Simulation summary

rhombohedral CaY$_2$CrO$_6$ [R$\bar{3}$, rhombohedral] by DFT-PBEsol -> density of states within about 0.2 eV of the Fermi level 0.561 states/eV per atom, spin polarisation near the Fermi level 100 %, largest spin moment on one atom 1.859 μB
wurtzite HgTe [P6$_3$mc, hexagonal] by PBE+D3(BJ) -> lowest optical phonon at the zone centre (negative if imaginary) 14.98 cm⁻¹